| crystal | space group | case | theory | remark | ΔHf [eV atom⁻¹] |
|---|---|---|---|---|---|
| Au₆CuAl₂ | Fmmm | - | HSE06 | doubtful: it includes the strain energy of another functional's geometry | -0.3 |
| BaCoRhGe2 | I-4m2 | - | PET-OMat-S (machine-learned potential) | - | -0.5 |
| VCr₂CoRh₄ | I4/mmm | - | PBEsol | doubtful | -0.1 |
| BaPdCuGa2 | P4/nmm | - | LDA | doubtful: it includes the strain energy of another functional's geometry | -0.4 |
| CaPt₃Si | I4mm | - | PBEsol | - | -0.9 |
| FeAlO4 | I41md | - | r²SCAN | not the ground state; doubtful: it includes the strain energy of another functional's geometry | -2.0 |
| K₂NaH₃Cl₆ | C2/m | - | PBEsol | - | -1.3 |
| V₂Pd₃ | Cmcm | - | PBEsol | - | -0.2 |
| Fe₂Pd₇ | Fmmm | - | HSE06 | doubtful: it includes the strain energy of another functional's geometry | -0.3 |
| V₂Pd₅ | C2/c | - | PET-OMat-S (machine-learned potential) | - | -0.2 |
| CuBr₂ | C2/m | sheet, 1 layer thick | LDA | doubtful: it includes the strain energy of another functional's geometry | -0.5 |
| BeCd₂SeTe₂ | I4̄m2 | - | PBEsol | - | -0.4 |